At the DFT-HSE06 level, Y4Fe4B3C (space group I4mm) shows a magnetic moment of 0.63 μB per atom.
According to DFT-HSE06, Rb2InGaH4 (space group Amm2) (on the lattice of K2InGaH4) has a calculated smallest direct gap of 1.821 eV.
At the DFT-HSE06 level, V2CSn (space group R-3m) shows a formation energy of -0.40 eV per atom.
According to DFT-HSE06, BaAgAuF6 (space group C2) has a calculated band gap of 2.64 eV.
According to DFT (LDA), MgYInSiO6 (space group R3) has a formation energy of -2.98 eV per atom.
According to PET-MAD-S 1.6+D3(BJ) (machine-learned potential), Ga4P2AsSb (space group Pmm2) has a bulk modulus of 68 GPa.
According to DFT-HSE06, Rb2NaInI4 (space group P2/m) has a calculated band gap of 3.47 eV.
According to DFT-HSE06, Tl2GeClBr3 (space group Immm) has a calculated smallest direct gap of 1.727 eV.
According to DFT-PBEsol, SrGeNb2O8 (space group C2/m) (-2% biaxial strain in the (001) plane) has a calculated band gap of 3.84 eV.
At the HISS level, TaNi6Tl (space group P4/mmm) shows a volume of 12.3 Å³ per atom.
At the DFT-HSE06 level, TiAu2 (space group P2/m) shows a calculated band gap of 0.00 eV.
According to DFT-HSE06, MnCo5Pt2 (space group I4/mmm) has a calculated band gap of 0.00 eV.
According to DFT-r2SCAN, Ag3As11 (space group Cm) ((001) biaxial strain, ε = +1%) (remark: doubtful: a label or description may not fit the structure that was computed) has a mean in-plane stress, positive in tension of 0.692 GPa.
According to DFT-r2SCAN, SrGa2O4 (space group P2_1) has a static dielectric constant of 9.5. As measured, SrGa2O4 (P21/c) has a static permittivity of 9.2 (ceramic, microwave frequency, sintered at 1275 C).
At the PET-MAD-S 1.6 (machine-learned potential) level, 2H delafossite CuAlO2 shows a mean lattice thermal conductivity at 300 K of 55.60 W/(m K), a lattice thermal conductivity across the c axis at 300 K of 53.10 W/(m K), a lattice thermal conductivity along the c axis at 300 K of 60.59 W/(m K) and a mean lattice thermal conductivity at 300 K with a single isotope of each element of 56.51 W/(m K). When CuAlO2 (delafossite, R-3m) is measured, the thermal conductivity is 3.5 W/(m K) (298 K) and the thermal conductivity is 3.5 W/(m K) (298 K, bulk material).
At the DFT-PBEsol level, Ba2FeAuN (space group P4/mmm) (remark: without LO-TO splitting) shows a highest zone-center phonon of 759 cm⁻¹.